{"compound": "Si(100)-(2×1):H with one H on each dimer atom", "system": "etch step (*Si)SiBr3 + Br(g) → *Si• + SiBr4(g) (Br• breaking the last Si-Si back bond; once the site has reacted with 2 HBr), 1.18 nm² cell", "method": "RPBE//r2SCAN+rVV10", "remark": "not checked against measurements; the path was followed in a higher electronic state", "energy change on desorption of the gaseous product [eV]": -0.29}
{"compound": "otherwise adsorbate-free InN(10-10) surface", "system": "reaction In(CH3)2* + H* → InCH3* + CH4(g) (elimination from an adsorbed fragment; the group's CH3 leaves with the other site's H) at two bonded surface atoms (In-H and N-In(CH3)2), 1.61 nm² cell", "method": "HSE06-D3(BJ)//r2SCAN+rVV10", "remark": "not checked against measurements; the surface rearranged as it relaxed", "ΔE_des of the gaseous product [eV]": 0.29}
{"compound": "β-Si3N4(0001) terminated with 6.0 NH2 and 6.0 NH groups per nm²", "system": "reaction N-H* + N-Si(NH2)3* → (N)2Si(NH2)2* + NH3 (condensation; following N-H* + SiCl4 → N-SiCl3* + HCl and then N-SiCl3* + NH3 → N-SiCl2(NH2)* + HCl and then N-SiCl2(NH2)* + NH3 → N-SiCl(NH2)2* + HCl and then N-SiCl(NH2)2* + NH3 → N-Si(NH2)3* + HCl; the grafted Si is bonded to one NH of the surface), 1.50 nm² cell", "method": "HSE06-D3(BJ)//r2SCAN+rVV10 with a CCSD(T) cluster correction", "remark": "not checked against measurements; includes a rearrangement after desorption; the by-product is still bonded", "energy required to desorb the gaseous product [eV]": -1.23}
{"compound": "bare tetragonal W2N(001), of the β-Mo2N type", "system": "etch step *W + *NH2 + HF(g) → *W-F + NH3(g) (HF turning NH2 into NH3; once the site has reacted with 2 HF), 1.46 nm² cell", "method": "RPBE//r2SCAN+rVV10", "remark": "not checked against measurements; a better way to the gas may need less; its electronic state is in doubt; the surface is metastable, as it has a lower form", "energy change on desorption of the gaseous product [eV]": 1.30}
{"compound": "α-cristobalite SiO2(101) with 4.9 Cl per nm²", "system": "etch step (*O)3SiCl + HCl(g) + H2O(g) → (*O)2SiCl2 + *OH + H2O(g) (HCl breaking the Si-O back bond, with H2O as the proton's relay), 1.63 nm² cell", "method": "HSE06-D3(BJ)//r2SCAN+rVV10 with a ωB97M-V cluster correction", "remark": "not checked against measurements; a better way to the gas may need less", "E_des of the gaseous product [eV]": 0.41}
{"compound": "Ge(100)-(2×1), with one Br on each dimer atom", "system": "etch step (*Ge)GeBr3 → *GeBr + GeBr2(g) (GeBr2 leaving; once the site has reacted with 2 Br2), 1.28 nm² cell", "method": "RPBE//r2SCAN+rVV10", "remark": "r2SCAN+rVV10 missed its lab check on desorption; includes the strain of a crowded layer; may include the relief of strain in an etched pit; other bonds change too", "E_des of the gaseous product [eV]": -0.12}
{"compound": "hydroxylated α-Al2O3(0001), with 15.3 bridging OH per nm²", "system": "reaction O-H* + O-B(OH)2* → (O)2B(OH)* + H2O (condensation; following O-H* + BCl3 → O-BCl2* + HCl and then O-BCl2* + H2O → O-BCl(OH)* + HCl and then O-BCl(OH)* + H2O → O-B(OH)2* + HCl; the grafted B is bonded to one O of the surface), 1.37 nm² cell", "method": "RPBE//r2SCAN+rVV10", "remark": "not checked against measurements; includes a rearrangement after desorption", "energy required to desorb the gaseous product [eV]": -0.79}
{"compound": "θ-TaN(0001), with a full layer of NH in the places of the next N", "system": "reaction N-H* + Ta(NtBu)(NEtMe)3 → N-Ta(NtBu)(NEtMe)2* + HNEtMe (first ligand exchange), 0.89 nm² cell", "method": "rev-vdW-DF2//r2SCAN+rVV10", "remark": "not checked against measurements; includes a rearrangement after desorption; its electronic state is in doubt", "ΔE_des of the gaseous product [eV]": -0.13}
{"compound": "InP(110) at zero adsorbate coverage", "system": "etch step *PH2 + *PH → *P + PH3(g) (PH3 forming from PH2 and a neighbouring PH; once the site has reacted with 3 HF), 1.47 nm² cell", "method": "r2SCAN+rVV10", "remark": "not checked against measurements; a better way to the gas may need less; the reference surface relaxed to a lower form", "energy change on desorption of the gaseous product [eV]": 1.09}
{"compound": "F-terminated m-HfO2(-111) (18.3 F nm⁻²)", "system": "ligand transfer F* + CH3COOH → CH3COO* + HF, which hands CH3COO to a top Hf atom (originally bonded to 5 F and 3 O), 1.31 nm² cell", "method": "rev-vdW-DF2//r2SCAN+rVV10", "remark": "not checked against measurements; includes a rearrangement after desorption; other bonds change too; the ligand ends on another atom; the starting site has a lower form; the surface is metastable, as it has a lower form", "energy change on desorption of the gaseous product [eV]": -0.13}
{"compound": "bare zinc-blende ZnS(110)", "system": "etch step *SH + *SH → *S + H2S(g) (H2S forming from SH and a neighbouring SH; once the site has reacted with 2 HF), 1.22 nm² cell", "method": "r2SCAN+rVV10", "remark": "not checked against measurements", "energy change on desorption of the gaseous product [eV]": 0.75}
{"compound": "Ru(10-10) with a terrace O coverage of 9.8 nm⁻²", "system": "etch step *RuO + *O → RuO2(g) (the Ru is an adatom, and takes O from the terrace), 0.92 nm² cell", "method": "rev-vdW-DF2//r2SCAN+rVV10", "remark": "not checked against measurements; a structure isn't fully relaxed; its electronic state is in doubt; r2SCAN+rVV10's magnetism here may be an artefact; the open-shell product is less sure", "energy change on desorption of the gaseous product [eV]": 2.66, "negative of the adsorption energy of the gaseous product in its most stable adsorbed form found [eV]": 4.06}